Computed values

Calculations on RbCrSe2 [R3m] with MS-B86bl yield a largest spin moment on one atom of 3.140 μB.
Calculations on Mn2CoAl [F-43m, cubic] (+1.5% shear deformation between [110] and [001]) with WC (remark: doubtful: the run may have ended in a false, metastable or unconverged electronic or spin state) yield a largest spin moment on one atom of 3.202 μB.